Calculated properties

Formula	System	Functional	Remark	Result
a-InGaZnO (In:Ga:Zn = 1:3:2)	O atom (bonded to 1 In, 1 Ga and 2 Zn at 1.90 to 2.16 Å), defect-free, quenched sample 5	r²SCAN with semicore states	such values missed their lab check; a learned potential made the glass	¹⁷O quadrupolar coupling constant C_Q 3.00 MHz
amorphous InGaZnO4 of low density (5.53 g/cm³)	O atom (bonded to 2 In and 2 Zn; 3.40 Å from the defect) at an O vacancy (charge +2; the missing O was bonded to 2 In and 1 Ga; nearest metals In at 2.5 Å, Ga at 3.0 Å, In at 3.0 Å, Zn at 3.1 Å and In at 3.3 Å)	r2SCAN meta-GGA	such values missed their lab check; a learned potential made the glass	¹⁷O quadrupolar coupling constant C_Q 2.30 MHz; EFG tensor asymmetry 0.76
non-crystalline In-Zn oxide of metal composition In:Zn = 1:5	O atom (bonded to 1 In and 3 Zn at 1.91 to 2.16 Å), defect-free, quenched sample 1	r²SCAN with semicore states	such values missed their lab check; a learned potential made the glass	¹⁷O quadrupolar coupling constant C_Q 2.49 MHz
a-InGaZnO (In:Ga:Zn = 1:1:2)	O atom (bonded to 2 In and 1 Ga; 2.79 Å from the defect) at interstitial H (charge -1; as H on metal; nearest metals Ga at 1.6 Å, Ga at 2.4 Å, In at 2.4 Å, Zn at 2.5 Å and Zn at 3.2 Å)	LAK on r²SCAN geometries	such values missed their lab check; a learned potential made the glass; usually not the lowest form at this charge	¹⁷O quadrupolar coupling constant C_Q 4.85 MHz